1. tetragonal SrPd<sub>4</sub>Te<sub>2</sub> (#136): r2SCAN meta-GGA states at the Fermi level per eV per atom of its element (Sr 4d) 0.22, states at the Fermi level per eV per atom of its element (Pd 4d) 0.49, states at the Fermi level per eV per atom of its element (Te 5s) 0.028, states at the Fermi level per eV per atom of its element (Te 5p) 0.50